Simulation summary

r2SCAN run on tetragonal Al₃Nb in I4/mmm, He interstitial defect (Heᵢ), He dissolved from He gas into its most stable position, adjacent to 5 Al (remark: not checked against measurements) finished: solution energy without ZPE correction = 3.90 eV, dissolution energy including zero-point vibrational energy = 4.01 eV
optB86b-vdW on r2SCAN geometries run on hexagonal AlTa₂C in P6₃/mmc, Li interstitial defect (Liᵢ) (remark: not checked against measurements) finished: solution energy of Li relative to bulk Li = 1.54 eV
rev-vdW-DF2 on r2SCAN+rVV10 geometries run on a-SiOₓ (x = 1.5, Si₄₄O₆₆ model), one HF molecule, lowest-energy interstitial site of one cell, centre 2.74 Å from the nearest pristine host atom, shortest contact with the host H···O 1.75 Å (remark: not checked against measurements; the glass is a bond-switching model) finished: gas insertion energy E_ins (w.r.t. the free gas, negative for binding) = -0.52 eV
RPBE on r2SCAN geometries run on cubic TiN in Fm3̄m, Sn dopant on a Ti site (Sn_Ti), element-rich limits at μi = μi(pure element) or where a vacancy formation energy reaches zero, other compounds neglected (remark: not checked against measurements) finished: Sn impurity formation energy in the Ti-rich limit, referenced to bulk Sn = 5.63 eV, Sn impurity formation energy in the N-rich limit, referenced to bulk Sn = 3.86 eV
HSE06 on r2SCAN geometries run on an extra Ga atom in amorphous La2Si2O7, charge +2, Fermi level at mid-gap, mean over cells' lowest sites (remark: not checked against measurements; a learned potential made the glass) finished: formation energy with μ_Ga set to the energy of an isolated Ga atom = -2.23 eV
r2SCAN run on WSi2 in I4/mmm, Ir on Si's site, rich limits set by the pure elements or spontaneous vacancies, ignoring other compounds (remark: not checked against measurements; may not be converged with the cell's size) finished: Ir impurity formation energy in the W-rich limit, referenced to bulk Ir = 2.28 eV, Ir impurity formation energy in the Si-rich limit, referenced to bulk Ir = 2.75 eV
PBE0-D3(BJ) on r2SCAN+rVV10 geometries run on glassy La₂Si₂O₇, one Ne atom, lowest-energy interstitial site of one cell, centre 2.55 Å from the nearest pristine host atom, shortest contact with the host Ne···O 2.59 Å (remark: not checked against measurements; a learned potential made the glass) finished: gas insertion energy E_ins (w.r.t. the free gas, negative for binding) = 0.16 eV
optB86b-vdW on r2SCAN geometries run on hexagonal Ti₃SiC₂ in P6₃/mmc, Be dopant on a Si site (Be_Si) (remark: not checked against measurements) finished: defect formation energy of dissolved Be, chemical potentials fixed by bulk Be and bulk Si = 1.30 eV
DD-PBE0 on r2SCAN geometries run on excess Rh atom in BPSG with B:P:Si = 3:2:14, charge q = +2, EF − E_VBM = Eg/2, mean of the per-cell minimum-energy sites (remark: not checked against measurements; the glass is a bond-switching model) finished: formation energy with μ_Rh set to the energy of an isolated Rh atom = -0.94 eV
PBEsol on r2SCAN geometries run on TiAlN2 in I41/amd, Os on Ti's site, an ordered alloy (remark: not checked against measurements) finished: defect formation energy of dissolved Os, chemical potentials fixed by bulk Os and bulk Ti = 4.96 eV
RPBE on r2SCAN geometries run on cubic RuSi in Pm3̄m, Ti interstitial defect (Tiᵢ) (remark: not checked against measurements; it pushes an atom of Si off its site) finished: solution energy of Ti relative to bulk Ti = 5.11 eV
DD-PBE0 on r2SCAN geometries run on one Ni interstitial in FSG (SiOF) with 7% F, charge q = +2, EF − E_VBM = Eg/2, mean of the per-cell minimum-energy sites (remark: not checked against measurements; the glass is a bond-switching model) finished: formation energy with μ_Ni set to the energy of an isolated Ni atom = -1.28 eV
RPBE on r2SCAN geometries run on cubic Al₂Pt in Fm3̄m, Au dopant on a Pt site (Au_Pt), element-rich limits at μi = μi(pure element) or where a vacancy formation energy reaches zero, other compounds neglected (remark: not checked against measurements) finished: Au impurity formation energy in the Pt-rich limit, referenced to bulk Au = 1.29 eV, Au impurity formation energy in the Al-rich limit, referenced to bulk Au = -1.35 eV
optB86b-vdW on r2SCAN geometries run on TiTaN2 in I41/amd, Mg on Ti's site, an ordered alloy (remark: not checked against measurements) finished: defect formation energy of dissolved Mg, chemical potentials fixed by bulk Mg and bulk Ti = 0.91 eV
RPBE on r2SCAN geometries run on AuAl2 in Fm-3m, Be on Al's site (remark: not checked against measurements) finished: defect formation energy of dissolved Be, chemical potentials fixed by bulk Be and bulk Al = 0.85 eV
RPBE on r2SCAN geometries run on VN in P-6m2, Sn on V's site, rich limits set by the pure elements or spontaneous vacancies, ignoring other compounds (remark: not checked against measurements) finished: Sn impurity formation energy in the V-rich limit, referenced to bulk Sn = 6.50 eV, Sn impurity formation energy in the N-rich limit, referenced to bulk Sn = 4.56 eV
PBEsol on r2SCAN geometries run on hexagonal AlV₂C in P6₃/mmc, Sn dopant on a vanadium site (Sn_V) (remark: not checked against measurements) finished: defect formation energy of dissolved Sn, chemical potentials fixed by bulk Sn and bulk V = 4.32 eV
r2SCAN run on interstitial Co in amorphous MgAl₂O₄, charge q = +3, EF − E_VBM = Eg/2, mean of the per-cell minimum-energy sites (remark: not checked against measurements; a learned potential made the glass) finished: solution energy relative to bulk Co = 4.15 eV, formation energy with μ_Co set to the energy of an isolated Co atom = -0.47 eV
r2SCAN+rVV10 on rescaled r2SCAN geometries run on NiSi in Pnma, I trapped at a vacancy of Ni, I next to 5 Ni and 4 Si, one Si atom moved from its own site to a site of Ni, including the vacancy's formation, I taken from I2 gas, removed Ni referred to the pure element (remark: not checked against measurements) finished: solution energy without ZPE correction = 6.56 eV, dissolution energy with r2SCAN zero-point correction = 6.59 eV
r2SCAN run on orthorhombic Mo₂C in Pbcn, N trapped at a vacancy of C, N coordinated by 6 Mo, vacancy formation energy included, N referenced to N₂ gas and removed C to elemental C (remark: not checked against measurements) finished: solution energy without ZPE correction = -0.40 eV, dissolution energy including zero-point vibrational energy = -0.39 eV
PBEsol on rescaled r2SCAN geometries run on orthorhombic TiSi₂ in Cmcm, P interstitial defect (Pᵢ), minimum-energy configuration, P uptake from P2 gas (remark: not checked against measurements; the lowest interstitial has a host atom off its site, which may take a high barrier to reach; in the undisturbed crystal it would dissolve less, bind to vacancies more strongly and perhaps move faster) finished: solution energy without ZPE correction = 3.20 eV, dissolution energy with r2SCAN zero-point correction = 3.23 eV
RPBE on r2SCAN geometries run on hexagonal TaN in P6̄2m, Cr dopant on a Ta site (Cr_Ta), energetically preferred site among the inequivalent ones (remark: not checked against measurements; may not be converged with the cell's size) finished: defect formation energy of dissolved Cr, chemical potentials fixed by bulk Cr and bulk Ta = 1.58 eV
RPBE on r2SCAN geometries run on cubic AlMo₃ in Pm3̄n, Sc dopant on an Al site (Sc_Al), element-rich limits at μi = μi(pure element) or where a vacancy formation energy reaches zero, other compounds neglected (remark: not checked against measurements) finished: Sc impurity formation energy in the Mo-rich limit, referenced to bulk Sc = 0.83 eV, Sc impurity formation energy in the Al-rich limit, referenced to bulk Sc = 1.75 eV
PBEsol on r2SCAN geometries run on cubic CoSi₂ in Fm3̄m, Ga dopant on a Co site (Ga_Co) (remark: not checked against measurements) finished: defect formation energy of dissolved Ga, chemical potentials fixed by bulk Ga and bulk Co = 2.33 eV
r2SCAN run on Nb2N in P-31m, O trapped at a vacancy of N, the lowest of the inequivalent N sites, O next to 6 Nb, including the vacancy's formation, O taken from O2 gas, removed N referred to the pure element (remark: not checked against measurements) finished: solution energy without ZPE correction = -0.75 eV, dissolution energy including zero-point vibrational energy = -0.72 eV
PBEsol on r2SCAN geometries run on cubic NiSi₂ in Fm3̄m, Ru interstitial defect (Ruᵢ) (remark: not checked against measurements; it pushes an atom of Ni off its site) finished: solution energy of Ru relative to bulk Ru = 0.14 eV
PBEsol on r2SCAN geometries run on sp²-bonded a-BN with one extra Ag atom, charge q = -1, EF − E_VBM = Eg/2, mean of the per-cell minimum-energy sites (remark: not checked against measurements; the glass is a bond-switching model; the guest binds to a flaw of the glass in some cells; the glass settled further in some cells; charge or spin leaves the guest in some cells) finished: solution energy relative to bulk Ag = 2.09 eV, formation energy with μ_Ag set to the energy of an isolated Ag atom = -1.00 eV
optB86b-vdW on r2SCAN geometries run on orthorhombic RhSi in Pnma, Mg dopant on a Rh site (Mg_Rh), element-rich limits at μi = μi(pure element) or where a vacancy formation energy reaches zero, other compounds neglected (remark: not checked against measurements) finished: Mg impurity formation energy in the Rh-rich limit, referenced to bulk Mg = 1.87 eV, Mg impurity formation energy in the Si-rich limit, referenced to bulk Mg = 0.30 eV
RPBE on r2SCAN geometries run on orthorhombic ZrSi₂ in Cmcm, W dopant on a Si site (W_Si), most stable of the symmetry-inequivalent sites, chemical-potential limits from the pure elements or the onset of spontaneous vacancies, other compounds neglected (remark: not checked against measurements) finished: W impurity formation energy in the Zr-rich limit, referenced to bulk W = 1.46 eV, W impurity formation energy in the Si-rich limit, referenced to bulk W = 2.29 eV
PBEsol on rescaled r2SCAN geometries run on tetragonal Ti₂N in P4₂/mnm, B trapped at a vacancy of N, B coordinated by 6 Ti, vacancy formation energy included, B from B₂H₆ releasing H₂, removed N referenced to elemental N (remark: not checked against measurements) finished: solution energy without ZPE correction = 3.46 eV, dissolution energy with r2SCAN zero-point correction = 3.14 eV
r2SCAN run on Ni2Al3 in P-3m1, Au on Ni's site, rich limits set by the pure elements or spontaneous vacancies, ignoring other compounds (remark: not checked against measurements) finished: Au impurity formation energy in the Ni-rich limit, referenced to bulk Au = 0.72 eV, Au impurity formation energy in the Al-rich limit, referenced to bulk Au = -0.88 eV
DD-PBE0 on r2SCAN geometries run on interstitial Rh in amorphous Ta₃N₅, charge q = +2, EF − E_VBM = Eg/2, mean of the per-cell minimum-energy sites (remark: not checked against measurements; a learned potential made the glass) finished: formation energy with μ_Rh set to the energy of an isolated Rh atom = -5.48 eV